| formula | symmetry | case | theory | remark | result |
|---|---|---|---|---|---|
| CdI2-type hafnium(IV) selenide | - | (0001) plane strained biaxially by +3%, remaining dimensions unchanged | PBE+rVV10L | - | lowest zone-center optical phonon frequency (negative if imaginary) 88.49 cm-1 |
| orthorhombic ordered Si0.75Ge0.25O2 | Pmmm | - | r2SCAN meta-GGA | - | calculated E_g 4.9 eV |
| rhombohedral LaIr3 | R-3m | uniaxial strain ∥ [1-100]: +2% | r2SCAN meta-GGA | doubtful: the cells may differ in a second way, such as a distortion that only some of them made, so their differences needn't come from the stated change | density of electronic states g(E) within roughly 0.4 eV on either side of the Fermi level 0.823 states/eV per atom; elastic strain energy 2.047 meV per atom; σ_uniaxial (tensile > 0) 2.996 GPa |
| rhombohedral PtTiN2 | R-3m | - | PET-OMat-S (machine-learned potential) | - | atomic volume 11 Å^3/atom |
| rhombohedral Cu3NbSe3S | R3m | - | PBE+D3(BJ)-ATM | - | orientationally averaged effective hole mass (harmonic average) 0.581 mₑ |
| trigonal Y2InN3 | P-3m1 | at 10 GPa | r2SCAN meta-GGA | - | lowest zone-center optical phonon frequency (negative if imaginary) 112.2 cm-1; one-third of the trace of the high-frequency dielectric tensor 7.846 |
| rhombohedral ordered MnS0.5Se0.5 | R-3m | (0001) plane strained biaxially by +3% | DFT (PBEsol) | - | lattice parameter along the a axis 3.768 Å; lattice parameter c 17.20 Å; calculated density 5.202 g/cm3; mean NN distance 2.569 Å; shortest center-to-vertex distance in the Mn coordination polyhedron 2.529 Å; largest Mn–ligand distance in the first coordination shell 2.687 Å |
| tetragonal KVO2 | P4/mmm | - | DFT (PBE) | - | density of electronic states g(E) within roughly 0.2 eV on either side of the Fermi level 0.584 states/eV per atom; mean magnitude of the group velocity on the Fermi surface 1.960 10⁵ m/s; spin polarization around the Fermi energy 100 %; highest spin moment of any atom 1.923 μB |